1. monoclinic ZrO₂ in P2₁/c, lead-on-zirconium substitution (PbZr), charge -1, spin 1/2, about C1 symmetry, nucleus: Zr with 7 O at 2.00 to 2.28 Å, 3.95 Å from the atom with the most spin: PBEsol on HSE06 geometries (remark: this charge is never the stable one; the isotropic part lacks core polarization) axial hyperfine parameter b of ⁹¹Zr (defined by A∥ = a + 2b) -1.10 MHz
2. HfZrO₄ in Pc, carbon–yttrium complex (CO–YHf), polar orthorhombic phase, Hf and Zr in alternate (001) planes, charge 0, spin 1/2, on the O site with 2 Hf and 2 Zr at a mean 2.19 Å, about C1 symmetry, nucleus: Zr with 7 O at 1.99 to 2.28 Å, 4.54 Å from the atom with the most spin: HSE06 (remark: this charge is never the stable one; the isotropic part lacks core polarization) axial hyperfine parameter b of ⁹¹Zr (defined by A∥ = a + 2b) -0.95 MHz